DFT results

GGA-PBEsol gives O atoms dispersed at random in the lattice interstices of vanadium disilicide [#180] (3.2 per 100 lattice sites, begun with parallel moments) (remark: the interstitials may not be on their most stable site) a mean size of an atom's magnetic moment of 0.00 μB and a largest size of an atom's magnetic moment of 0.01 μB.
r²SCAN on PBEsol geometries gives antisite mixing between the sublattices of trinickel aluminide [#221] (long-range order parameter 0.00, where 1 is ordered and 0 random, begun with parallel moments) (remark: any ferromagnetism of this host is weak, and may not be real; this functional tends to overestimate metals' moments) a mean size of an atom's magnetic moment of 0.21 μB and a largest size of an atom's magnetic moment of 0.71 μB.